CuInGeSe4 (I-4), (100) surface, ending in half a plane of Se over half a plane of Se and CuInGe, from the bulk band edges
functional: r2SCAN+rVV10
CBM depth below vacuum: 4.85 eV

CaWO4 (calcium wolframate) (I41/a), W antisite on the Ca site (W_Ca)
functional: DFT-HSE06
transition level ε(3+/4+) measured from the VBM: 1.41 eV
transition level ε(3+/4+) measured down from the CBM: 4.27 eV
transition level ε(2+/3+) measured from the VBM: 2.81 eV
transition level ε(2+/3+) measured down from the CBM: 2.88 eV
transition level ε(+/2+) measured from the VBM: 4.10 eV
transition level ε(+/2+) measured down from the CBM: 1.59 eV

FeGe2La6S14(10-10) slab (P3), terminated by a half-occupied layer of Fe over S, from the bulk band edges
functional: DFT-r2SCAN
E_vac − E_VBM: 4.40 eV

SeSn2Te(0001) slab (R3m), terminated by Sn over Se
functional: r2SCAN+rVV10
E_vac − E_F: 3.47 eV

B2F2O3Sn (P31m), interstitial H atom (H_i)
functional: DFT-HSE06
remark: further charges may be stable
transition level ε(−/+) measured from the VBM: 3.42 eV
transition level ε(−/+) measured down from the CBM: 2.39 eV

CsSbF6 (caesium hexafluoroantimonate) (R-3), missing F atom (v_F), in the growth regime where the defect forms most readily
functional: r2SCAN with HSE06 band edges
defect formation energy ΔH_D,q (q = +1, E_F = E_V): -3.00 eV
defect formation energy ΔH_D,q (q = 0, E_F = E_V): 1.36 eV
defect formation energy ΔH_D,q (q = -1, E_F = E_V): 7.18 eV

zinc-blende gallium monoarsenide (F-43m), In–B defect pair (In_Ga–B_Ga)
functional: DFT-HSE06
binding energy of the complex ((B_Ga-In_Ga)⁰ from B_Ga⁰ + In_Ga⁰, energy cost of separating the pair): 0.05 eV

B3Cr2(010) slab (Cmcm), terminated by Cr over B
functional: DFT-r2SCAN
half the trace of the surface stress tensor (tensile positive): 1.7 N/m

ordered zinc-blende GeSi, interstitial Sb diffusion, q = -1
functional: DFT-HSE06
migration barrier in the (1 -1 -1) plane: 0.94 eV

HfO2 (Pca21), Sc on Hf's site
functional: DFT-HSE06
remark: the host may rearrange around Sc_Hf(+1)
M_tot (q = +1): 2 μB

Au5CaZn(101) slab (I-4m2), terminated by Zn over 2 Au
functional: DFT-r2SCAN
E_vac − E_F: 4.48 eV

S6Te2Zr (C2/m)
functional: r2SCAN+rVV10
E_exf per unit area: 16.3 meV/Å^2
exfoliation energy: 67 meV per atom
exfoliation energy relative to a lower-energy bulk stacking: 17.3 meV/Å^2

AlN4Ta3(100) slab (Pm-3m), terminated by AlTaN2 over Ta2N2
functional: DFT-r2SCAN
E_vac − E_F: 3.10 eV

Ga2NiY (Cmcm), dilute limit of Sn doping
functional: DFT-r2SCAN
remark: it replaces Ga; with a chemical potential of -0.81 eV for the replaced atom
enthalpy of dissolution of the solute from its elemental form: -0.53 eV

BaSnSi3O9 (P-6c2), O vacancy, site 6k at 0.42 0.28 0.25
functional: DD-RSH-CAM
remark: further charges may be stable
transition level ε(0/2+) measured from the VBM: 4.53 eV
transition level ε(0/2+) measured down from the CBM: 3.79 eV

Ba5Se4S (Immm), Se on S's site, in the growth that favours it most
functional: r2SCAN+rVV10 with HSE06 band edges
remark: Its formation energy is below zero at every Fermi level, so either the crystal takes up this defect in bulk, or a competing phase that would limit it isn't listed
defect formation energy ΔH_D,q (q = 0, E_F = E_V): -0.16 eV